Compound; Space group; System; Functional; Volume [Å3/atom]
MgRu5; P-6m2; -; r2SCAN; 14.0
orthorhombic BaGe2NbN5; P212121; -; r2SCAN; 15.3
LaCr2As2; I4/mmm; -; r2SCAN+rVV10; 19.8
triclinic ZnSbCl7; P-1; -; r2SCAN+rVV10; 25.2
InTiIrO5; Pmc21; -; r2SCAN+U; 10.8
trigonal VBaSe4; P31c; no spin; r2SCAN; 26.0
K2ZnSn; P63/mmc; -; r2SCAN+rVV10; 32.6
monoclinic LiCrB2O6H2; C2/c; -; r2SCAN+U; 7.1
triclinic V3ScO6; P1; -; r2SCAN+U; 10.5
tetragonal Al8Co4Sc; I4/mmm; -; r2SCAN; 13.7
triclinic Al8Fe4La; P1; -; r2SCAN; 15.4
Zn3GaN3; P212121; -; r2SCAN; 11.6
Mg3HfO5; P21/c; -; r2SCAN; 10.5
orthorhombic GaLiSiSe4; I222; -; HSEsol; 24.5
Ca3Sb; P4/nmm; -; r2SCAN; 34.8
tetragonal Be8MgC3N2; I-4m2; -; r2SCAN+rVV10; 7.4